Simulation summary

- tetragonal K₄ThMo₄O₁₆ (space group I4₁/a): r2SCAN electron density of states mass 2.5 m_e, effective density of conduction states at 300 K 1e+20 per cm³, distance to the next conduction band 0.09 eV, hole mass 25 m_e, hole density of states mass 19 m_e, effective density of valence states at 300 K 2e+21 per cm³
- monoclinic AgTeO₄ (space group P2/m): r2SCAN+rVV10 electron density of states mass 5.9 m_e, effective density of conduction states at 300 K 3.6e+20 per cm³, distance to the next conduction band of its spin 0.29 eV, hole mass 9.2 m_e, hole density of states mass 14 m_e, effective density of valence states at 300 K 1.4e+21 per cm³
- orthorhombic In₂MoSbO₈ (space group Cmmm): r2SCAN+U electron density of states mass 3.1 m_e, effective density of conduction states at 300 K 1.4e+20 per cm³, distance to the next conduction band of its spin 0.27 eV, hole mass 1.7 m_e, hole density of states mass 2.8 m_e, effective density of valence states at 300 K 1.2e+20 per cm³
- monoclinic NaBaScSi₂O₇ (space group P2₁/m): r2SCAN electron density of states mass 0.57 m_e, effective density of conduction states at 300 K 1.1e+19 per cm³, distance to the next conduction band 0.15 eV, hole mass 2.9 m_e, hole density of states mass 4.5 m_e, effective density of valence states at 300 K 2.4e+20 per cm³
- monoclinic Th(SO₄)₂·9H₂O (space group P2₁/m): r2SCAN+rVV10 electron density of states mass 23 m_e, effective density of conduction states at 300 K 2.8e+21 per cm³, distance to the next conduction band 0.00 eV, hole mass 21 m_e, hole density of states mass 13 m_e, effective density of valence states at 300 K 1.1e+21 per cm³
- monoclinic Zn₃Fe₃(AsO₄)₄ (space group P2₁/c): r2SCAN+U electron density of states mass 0.39 m_e, effective density of conduction states at 300 K 6.1e+18 per cm³, distance to the next conduction band of its spin 0.78 eV, hole density of states mass 13 m_e, effective density of valence states at 300 K 1.2e+21 per cm³, distance to the next valence band of its spin 0.00 eV
- triclinic NaNd(SO₄)₂ (space group P1̄): r2SCAN electron density of states mass 2.2 m_e, effective density of conduction states at 300 K 8.4e+19 per cm³, distance to the next conduction band 0.10 eV, hole mass 8.1 m_e, hole density of states mass 8.1 m_e, effective density of valence states at 300 K 5.7e+20 per cm³
- tetragonal MgMnGaO₄ (space group P4₁22): r2SCAN+U electron density of states mass 3.8 m_e, effective density of conduction states at 300 K 1.8e+20 per cm³, distance to the next conduction band of its spin 0.00 eV, hole mass 11 m_e, hole density of states mass 15 m_e, effective density of valence states at 300 K 1.4e+21 per cm³